Simulation summary

| Compound | Space group | System | Method | Lowest Γ-point phonon frequency excluding acoustic modes (imaginary reported as negative) [cm-1] |
|---|---|---|---|---|
| Nb<sub>2</sub>Ta<sub>2</sub>AsN<sub>3</sub> | Pmm2 | under biaxial strain of -0.8% in the (001) plane | PBEsol | 78.81 |